Simulation summary

We ran PET-OMat-S+D3(BJ) (machine-learned potential) on ordered InSe₀.₇₅S₀.₂₅ in P3m1, #156 and found that its c44 is 5.37 GPa and its ν_H is 0.316. We ran MACE-MPA-0+D3(BJ) (machine-learned potential) on Al₄As₃PO₁₆ in I4̄, #82 and found that its c44 is 17.18 GPa, its highest Γ-point phonon frequency of the simulation cell is 1093 1/cm, its enthalpy of mixing ΔH_mix from the I4̄ end members AlAsO₄ and AlPO₄ is 0.429 meV per atom, its ν_H is 0.145, its longitudinal wave velocity of the polycrystalline aggregate is 4.114 km/s and its speed of sound (shear waves, polycrystal) is 2.651 km/s.